ordered Ga0.8Al0.2P0.8Sb0.2(010) surface [Cm, no. 8], 5.9 Å slab by r2SCAN+rVV10+SOC (remark: doubtful: it includes the strain energy of another functional's geometry) => surface energy γ 1.0 J/m^2
Ge3LaOs(100) surface [I4mm, no. 107], 13.2 Å slab by rMS-RPBEl => WF 4.0 eV
Fe5Ni6Ge, (001) film, about 10 Å thick (on the ordered crystal's own axes) by r²SCAN => total magnetic moment per atom 1.5 μB per atom
AuBaScTe3(110) surface [Cmcm, no. 63], 12.5 Å slab by HSE (remark: doubtful: the cells may differ in a second way, such as a distortion that only some of them made, so their differences needn't come from the stated change) => calculated band gap 1.6 eV
Li2Na2NpO5(010) surface [Cm, no. 8], 6.7 Å slab by r²SCAN => E_vac − E_CBM 2.4 eV
ordered Ga0.5Al2.5N2P [P3m1, no. 156] by r²SCAN => cell length a 3.342 Å, c 16.52 Å
Cu2LiSi(110) surface [Fm-3m, no. 225], 8.0 Å slab by optB88-vdW => WF 4.0 eV
Cs3TeO4F [P-43m] by HSE => V/N 27 A^3/atom
CHf2Rh6(111) surface [Fm-3m, no. 225], 4.6 Å slab by HSE12 (remark: doubtful: it includes the strain energy of another functional's geometry) => surface energy γ 2.5 J/m^2
ordered LaAs0.4P0.4Sb0.2 [C2/m, no. 12] by r²SCAN (remark: doubtful: it includes the strain energy of another functional's geometry) => enthalpy of formation -1.7 eV per atom
AlO4W(100) surface [Cmmm, no. 65], 6.3 Å slab by GGA-PBEsol => surface energy γ 1.9 J/m^2
BaIr2In5 [Immm] by GGA-PBEsol => V/N 24 A^3/atom
FeIr4Zn [P4/mmm, no. 123] by GGA-PBEsol (remark: not the ground state; without LO-TO splitting) => highest optical phonon frequency at Γ 250 cm^-1
Ca4CoIrRu2Sn8 [Cm, no. 8] by HSE (remark: doubtful: it includes the strain energy of another functional's geometry) => E_mix (ref. Ca2RuIrSn4 and Ca2RuCoSn4, both Amm2) 0.095 meV per atom
ordered ScSe0.5S0.5 [P6_3/mmc, no. 194] by r²SCAN => enthalpy of formation -2.0 eV per atom
Cu2InLaO4(11-20) surface [P-3m1, no. 164], 7.2 Å slab by r2SCAN+rVV10 => ionisation energy 4.1 eV
CoPd2(100) surface [C2/m, no. 12], 14.5 Å slab by HSE => calculated band gap 0.0 eV
IrLa3Pt2 [C2/m, no. 12], substitutional Pd on the Pt site (site 2 of 2), sublattice concentration 1/12 by HSE => N(E) within ~0.4 eV of E_F 0.484 states/eV per atom
C3Nb2Ta3Ti [P3m1, no. 156], neutral Ta vacancy (site 1 of 3), 36-site supercell by HSE12 => N(E) within ~0.4 eV of E_F 0.384 states/eV per atom
ScPd5Si [P4/mmm], neutral Sc vacancy, 28-atom cell by HSE => N(E) within ~0.4 eV of E_F 0.225 states/eV per atom
CrO6Pd2 [C2/m, no. 12], nanosheet, 2 ML by rVV10 => WF 7.3 eV
BaBiCuTe3(010) surface [P2_1/m, no. 11], 4.4 Å slab by PET-OMat-S+D3(BJ) (machine-learned potential) => surface energy γ 0.5 J/m^2
pyrite-type GeN2(110) surface [Pa-3, no. 205], 5.0 Å slab by r²SCAN => surface energy γ 2.6 J/m^2
ScWN3 [P21/m], (010) surface, 3.5 Å film by HSE => ionisation energy 4.9 eV